DFT results

Compound, Case, Method, "Si-As distance at the transition state (a bond that the reaction forms, shorter of two) [Å]", "Si-As distance at the transition state (a bond that the reaction forms, longer of two) [Å]", Si-Si distance at the transition state (a bond that the reaction breaks) [Å], Lower bound on the transition state's imaginary frequency [cm-1]
"InAs (111)B (clean, 2x2 reconstruction)", "reaction Si2H6(g) → SiH3* + SiH3* (dissociative adsorption) at two atoms of one trimer (bare As and bare As), surface cell area 1.92 nm²", r2SCAN+rVV10, 2.40, 2.83, 2.91, 133